HSE06 predicts that ScZrN₂ in R-3m has a density of states N(E) averaged over approximately EF ± 0.4 eV of 0.186 states/eV per atom.

EAM (force field) predicts that CoCu₇Al₂ in Pm has an isotropic aggregate VS of 1.917 km s⁻¹ and a Debye temperature from elastic constants of 275.6 K.

DD-RSH-CAM predicts that an oxygen-for-fluorine substitution in LuF₃ in Pm-3m (1 of 24 replaced) (remark: doubtful) has a calculated widest band gap in the vicinity of the Fermi level of 9.272 eV.

r²SCAN+SOC gives an indium-for-aluminum substitution in LaYAgAl in P4mm (1 of 8 replaced) a density of states N(E) averaged over approximately EF ± 0.4 eV of 0.670 states/eV per atom.

r²SCAN predicts that the (0001) surface of Rh₂NiAl₄ in R-3m (13.3 Å thick film) has a mean nearest-neighbour distance of 2.472 Å, a height difference between the highest and lowest nuclei in the film of 11.53 Å and a minimum interatomic distance of 2.450 Å.

PET-OMat-S+D3(BJ) (machine-learned potential) predicts that ordered Mg₀.₄Cd₀.₆Se₀.₄Te₀.₆ in I-4m2 has an isotropic shear modulus μ (Hill approximation) of 11.94 GPa, a Hill-averaged Young's modulus of 32.71 GPa, a second-order elastic constant C11 of 62.71 GPa, a second-order elastic constant C12 of 25.83 GPa, a second-order elastic constant C13 of 37.09 GPa and a second-order elastic constant C33 of 51.72 GPa.

HSE06 predicts that the (11-20) surface of BaCu₂In in R-3m (4.5 Å thick film) has an electron work function of 2.95 eV.

r²SCAN predicts that the (10-10) surface of Ca₃NiIn₃Ge₂ in P-62m (18.9 Å thick film) has a mean nearest-neighbour distance of 2.872 Å, a height difference between the highest and lowest nuclei in the film of 17.82 Å and a minimum interatomic distance of 2.767 Å.

PET-MAD-S 1.6 (machine-learned potential) gives SnPbGe5Se5Te2 in Imm2 (remark: doubtful: the cell and its end members may not have kept one structure) a mixing energy relative to Sn₂Ge₅Se₅Te₂ and Pb₂Ge₅Se₅Te₂ in the Imm2 structure of 0.312 meV atom⁻¹.

HSE12s predicts that the (11-20) surface of Mg6Pd2Cu in P-3m1 (4.6 Å film) (remark: doubtful: it includes the strain energy of another functional's geometry) has a surface energy per unit area of 0.79 J/m2.

HSE06 predicts that an arsenic-for-silicon substitution in YAu₂Si₂ in I4/mmm (1 of 10 replaced) has a density of states N(E) averaged over approximately EF ± 0.4 eV of 0.186 states/eV per atom.

HSE06 predicts that ordered Ge₀.₅Sn₀.₅Se₀.₇₅Te₀.₂₅ in Amm2 has an electron effective mass m* of 0.23 m_0.

SevenNet-0 (machine-learned potential) gives MoNiCu in P-6m2 (remark: without LO-TO splitting) a highest phonon wavenumber at q = 0 (without LO–TO splitting) of 236 cm^-1.

GGA-PBEsol predicts that Te substituting for Se (site 6 of 6) in SnPSe3 in Pc (4.17% Te) has a d_avg (doped site to nearest atom) of 2.462 Å.

r²SCAN predicts that the (001) surface of Sn₃Sb₂As in I4/mmm (17.9 Å thick film) has a mean nearest-neighbour distance of 2.891 Å, a height difference between the highest and lowest nuclei in the film of 15.22 Å and a minimum interatomic distance of 2.717 Å.

LDA gives the (110) surface of Ta₂Ni₅ in Ibam (11.0 Å thick film) (remark: doubtful: it includes the strain energy of another functional's geometry) a surface energy per unit area of 2.63 J/m2.